DFT results

1. Al2GaB3P6 in P3m1, #156: DFT (PBEsol) minimum optical phonon frequency ω_min at the Γ point (imaginary modes negative) 58.90 1/cm
2. SnAu2Te3 in Imm2, #44: PET-MAD-S 1.6 (machine-learned potential) minimum optical phonon frequency ω_min at the Γ point (imaginary modes negative) 18.69 1/cm